Relaxed structures from a DFT study of these cases:
- an S vacancy with added O near the interface of amorphous HfO2 on monolayer WS2
- an S vacancy near the interface of amorphous HfO2 on monolayer WS2

They can include metastable forms and reference structures, such as a clean host or a free molecule. Learned potentials proposed many of the starting structures, and made any amorphous part.

A periodic cell (H8Hf46O97S31W16, charge +1, net moment 1 μB), relaxed in HSE06+D3(BJ):
198
Lattice="12.6808 0 0 0 10.9819 0 0 0 19.6542" pbc="T T T"
S 4.421 1.319 1.404
S 1.266 1.303 1.54
S 7.591 1.309 1.526
S 5.994 4.068 1.524
S 9.194 4.061 1.543
S 12.367 4.059 1.546
S 7.59 6.817 1.542
S 10.778 6.805 1.538
S 2.847 9.573 1.539
S 12.37 9.56 1.538
S 10.778 1.321 1.574
S 2.853 4.061 1.553
S 1.275 6.807 1.555
S 4.416 6.819 1.565
S 6.018 9.57 1.551
S 9.189 9.572 1.574
W 5.95 0.444 3.044
W 4.431 3.078 3.044
W 2.904 0.442 3.054
W 9.166 0.416 3.1
W 12.373 0.395 3.103
W 1.273 3.134 3.099
W 7.583 3.149 3.066
W 10.778 3.161 3.104
W 2.856 5.884 3.109
W 6.007 5.891 3.088
W 9.176 5.899 3.081
W 12.366 5.892 3.093
W 1.274 8.644 3.091
W 7.583 8.646 3.096
W 10.791 8.637 3.083
W 4.429 8.656 3.096
O 4.431 1.32 4.105
S 1.309 1.303 4.63
S 7.534 1.329 4.622
S 10.762 1.322 4.642
S 2.889 4.011 4.634
S 5.987 4.025 4.612
S 9.166 4.07 4.63
S 12.372 4.07 4.643
S 1.275 6.808 4.645
S 4.441 6.815 4.645
S 7.591 6.811 4.635
S 10.764 6.802 4.623
S 9.187 9.541 4.61
S 12.374 9.542 4.628
S 2.868 9.603 4.629
S 5.993 9.612 4.636
H 9.052 10.118 6.721
H 11.189 7.444 7.093
O 2.469 2.037 7.212
H 9.04 3.424 7.173
O 12.059 2.58 7.319
O 11.876 10.664 7.261
O 12.104 7.532 7.37
O 9.142 10.817 7.371
H 6.302 5.451 7.482
Hf 10.725 1.21 7.594
O 1.596 4.786 7.617
O 6.733 6.316 7.565
O 3.627 6.647 7.646
O 5.325 3.915 7.813
O 4.301 9.818 7.832
O 8.962 2.822 7.925
O 1.897 9.798 7.957
Hf 3.087 0.541 8.325
O 5.164 1.117 8.268
Hf 1.041 2.876 8.337
Hf 3.595 4.76 8.31
O 11 5.025 8.345
Hf 12.644 9.305 8.421
O 7.558 9.006 8.501
Hf 0.099 5.841 8.583
Hf 3.243 8.251 8.645
Hf 6.577 2.615 8.687
Hf 5.969 10.239 8.865
O 1.28 7.546 9.062
O 7.492 0.7 9.272
O 1.044 1.142 9.307
Hf 7.202 7.075 9.28
O 10.695 8.855 9.418
Hf 9.095 10.073 9.436
O 10.478 0.721 9.479
O 9.101 6.448 9.454
O 2.958 3.229 9.589
O 7.489 4.395 9.582
Hf 9.613 4.424 9.627
O 5.293 8.105 9.584
O 0.554 4.276 9.888
O 3.715 5.557 10.191
O 3.161 0.192 10.33
O 0.439 9.729 10.367
O 5.947 2.562 10.549
O 12.201 6.564 10.467
O 11.105 3.208 10.601
O 3.054 8.301 10.764
O 5.787 10.587 10.796
O 8.451 8.556 10.873
Hf 10.219 7.365 10.959
O 8.552 2.662 11.057
O 6.49 6.236 11.093
Hf 1.17 0.547 11.203
Hf 0.88 7.967 11.192
Hf 4.617 6.998 11.312
O 8.875 10.945 11.339
Hf 10.305 1.589 11.357
O 10.266 5.359 11.393
Hf 7.1 1.085 11.453
Hf 2.97 3.997 11.477
Hf 6.858 4.178 11.583
Hf 12.207 4.685 11.648
Hf 4.04 10.218 11.877
O 1.528 5.413 11.98
O 1.809 2.317 12.112
O 11.644 8.28 12.143
O 12.05 0.788 12.225
O 4.905 4.26 12.317
O 5.218 8.619 12.507
O 2.076 10.258 12.5
Hf 8.283 9.321 12.787
O 9.293 7.42 13.015
O 1.533 7.895 13.042
O 4.561 0.663 13.057
O 6.875 2.454 13.071
O 8.201 4.707 13.069
O 3.782 6.554 13.162
O 7.141 10.89 13.199
O 9.824 1.72 13.334
O 12.325 3.602 13.386
O 9.972 9.853 13.554
O 2.809 4.039 13.702
O 12.213 6.174 13.673
Hf 1.807 6.086 13.999
Hf 11.078 7.968 14.074
Hf 11.202 0.384 14.164
Hf 1.347 2.617 14.159
O 6.047 5.983 14.231
Hf 8.561 3.051 14.31
Hf 8.08 6.317 14.43
Hf 5.041 7.768 14.35
O 7.203 8.344 14.415
Hf 1.629 9.467 14.396
Hf 5.919 0.929 14.459
Hf 4.663 4.498 14.464
O 12.276 9.61 14.559
O 1.73 0.56 14.69
O 3.583 9.124 14.855
O 4.82 2.538 15.168
Hf 11.594 4.808 15.191
O 10.027 6.211 15.161
O 0.967 4.576 15.338
O 12.47 1.783 15.374
O 1.388 7.553 15.387
O 10.213 3.304 15.483
O 3.459 5.846 15.497
O 7.548 1.821 15.56
O 7.849 4.569 15.552
O 5.732 10.337 15.688
O 10.213 0.567 15.844
O 9.988 8.738 15.913
O 2.296 2.612 16.131
O 5.262 7.837 16.385
O 12.02 6.551 16.451
O 7.874 6.984 16.518
O 5.315 4.542 16.639
Hf 7.082 8.944 16.589
Hf 1.313 0.743 16.735
O 1.677 9.691 16.66
Hf 3.911 9.528 16.864
Hf 11.254 2.113 17.059
Hf 4.263 2.477 17.125
Hf 10.215 7.14 17.139
O 11.862 4.1 17.181
O 8.107 10.541 17.21
O 3.366 0.555 17.332
Hf 1.257 4.003 17.307
Hf 0.866 7.74 17.258
O 12.1 0.156 17.448
Hf 7.224 5.109 17.358
Hf 10.297 10.205 17.375
Hf 7.779 1.587 17.521
Hf 3.83 6.003 17.465
O 3.092 7.933 17.834
O 1.668 5.936 17.881
O 5.834 1.589 17.954
O 0.588 2.237 18.041
O 11.672 8.473 17.966
O 3.281 4.012 18.082
O 9.769 1.317 18.224
O 7.829 3.47 18.181
O 5.669 9.492 18.165
O 9.203 5.687 18.265
O 9.061 8.545 18.318
H 5.852 10.389 18.476
H 9.579 4.872 18.604
O 5.69 6.145 18.563
H 5.852 7.007 18.954
H 8.986 8.389 19.259
